Computed values

Q: What does r2SCAN+U give for CaEu2AsBr3 [P4/mmm]?
A: The Curie Weiss temperature is -13 K.

Q: What does HSE06 + SOC give for holes in YBiO3 [R3c]?
A: The Seebeck coefficient at 600 K (doping 1e+18 per cm³) is 798 μV/K, the Seebeck coefficient at 600 K (doping 1e+19 per cm³) is 600 μV/K, the Seebeck coefficient at 600 K (doping 1e+20 per cm³) is 401 μV/K and the Seebeck coefficient at 600 K (doping 1e+21 per cm³) is 206 μV/K.

Q: What does r2SCAN + SOC give for holes in Ba6Nb2O11 [P1] (remark: The holes are so heavy that they may hop rather than move in bands, which the calculation assumes)?
A: The Seebeck coefficient at 300 K (doping 1e+18 per cm³) is 752 μV/K, the Seebeck coefficient at 300 K (doping 1e+19 per cm³) is 553 μV/K, the Seebeck coefficient at 300 K (doping 1e+20 per cm³) is 354 μV/K and the Seebeck coefficient at 300 K (doping 1e+21 per cm³) is 147 μV/K.

Task: estimate the r2SCAN+rVV10 with HSE06 band edges result for BiScO3(010) contacted by ScGe2(021) (remark: this method failed a lab check: a barrier's change between two metals on one substrate).
Answer: electron barrier 0.50 eV and hole barrier 3.02 eV